SrGaH5 (F-43m), on the lattice of BaGaH5 by PBEsol (remark: doubtful: two programs disagree under PBEsol) -> softest optical mode frequency at q = 0 (negative if unstable) 22.48 cm-1
In2BAl2Sb5 (Imm2) by PET-OMat-S (machine-learned potential) -> compression modulus 48 GPa
BeO2 (Pa-3) by r2SCAN -> ε(0) 15
Li3Ag2AuF6 (C2/m) by r2SCAN+D3(BJ)-ATM (remark: doubtful) -> m_h* (harmonic average over directions) 0.914 m_0
Ba2AgN (R3m) by r2SCAN -> mean atomic volume 29 A^3/atom
GaAl2P3 (P3m1) by PBEsol -> unit-cell edge length a 3.861 Å, lattice constant c 9.455 Å, D_calc 2.946 g cm⁻³, ⟨d_NN⟩ 2.363 Å, min. Ga–1NN distance 2.359 Å, distance from gallium to the furthest atom in its first coordination sphere 2.363 Å
SrVF6 (R-3m), +2% biaxial strain in the (11-20) plane, other dimensions held by r2SCAN -> softest optical mode frequency at q = 0 (negative if unstable) -224.8 cm-1
ordered Mg0.5Hg0.5O (Pmmn) by PBEsol (remark: doubtful: two programs disagree under PBEsol; without LO-TO splitting) -> maximum zone-center phonon frequency (no LO-TO splitting) 577 cm-1
Ca3MoO6 (R3) by PBEsol (remark: doubtful) -> m_h* (harmonic average over directions) 4.526 m_0
FeIrSi8 (Cmmm) by SevenNet-0 (machine-learned potential) -> compression modulus 126 GPa
Ta4W (R-3m), -4.5% uniaxial strain along [11-20], other dimensions held by SOGGA -> D(E) averaged from about 0.2 eV below to about 0.2 eV above E_F 0.988 states/eV per atom, E(ε) − E(0) 39.71 meV per atom, uniaxial normal stress (compression negative) -16.94 GPa
Ni2P (Fm-3m) by HSE06 (remark: doubtful: it includes the strain energy of another functional's geometry) -> ΔH_f -0.5 eV per atom; vs observed: Ni2P (P-62m): formation enthalpy -44 kcal/mol, or -0.636 eV/atom (298 K)
Au2Cu2In (C2/m) by r2SCAN+SOC -> D(E) averaged from about 0.2 eV below to about 0.2 eV above E_F 0.285 states/eV per atom
CaZn4Se5 (I-4m2) by PET-MAD-S 1.6 (machine-learned potential) (remark: doubtful: the cell is unstable against strain in DFT) -> elastic modulus C11 93.01 GPa, elastic modulus C12 21.92 GPa, elastic modulus C13 43.61 GPa, elastic modulus C33 81.59 GPa, elastic modulus C44 -16.22 GPa
CaRh2O6 (P-31m) by PBEsol -> compression modulus 101 GPa
monoclinic Cu2SiS3 (Cc), +1.2% uniaxial strain along [001] by r2SCAN -> ε(0) 10
Na2Li4PSb (Pmm2) by HISS+SOC -> polycrystalline shear wave velocity 2.744 km/s, Debye temperature (elastic) 329.6 K
Ta2NbAu6Ga3 (Cmmm) by MACE-MPA-0 (machine-learned potential) -> mean atomic volume 17 A^3/atom
BaNbP2O8 (C2/m), +0.75% uniaxial strain along [100] by LDA (remark: doubtful: a missing or small moment may come from starting with too little spin, or none) -> D(E) averaged from about 0.4 eV below to about 0.4 eV above E_F 0.532 states/eV per atom
ordered Sc0.5In0.5N (I41/amd), at 10 GPa by r2SCAN -> softest optical mode frequency at q = 0 (negative if unstable) 152.8 cm-1, κ_l,avg (300 K) 21.58 W/(m K), 300 K lattice thermal conductivity (LTC) transverse to the c axis 22.35 W/(m K), lattice thermal conductivity in the c direction at 300 K 20.05 W/(m K), isotropic average of the lattice thermal conductivity tensor at 300 K in the absence of isotopic disorder 21.61 W/(m K)
CsGeH3 (R3m) by vdW-DF-cx -> electron effective mass m* 0.88 m_0
NiBiTe (P3m1) by rVV10 -> computed E_gap 0.0 eV
ReSeTe (P3m1), on the lattice of CrSeTe by rVV10+SOC -> D(E) averaged from about 0.2 eV below to about 0.2 eV above E_F 0.924 states/eV per atom, highest spin magnetic moment among all atomic sites 0.848 Bohr magnetons, maximum magnitude of the site-projected orbital moment 0.157 Bohr magnetons
In2ZrH6 (P-3m1) by r2SCAN+rVV10 -> mean atomic volume 10 A^3/atom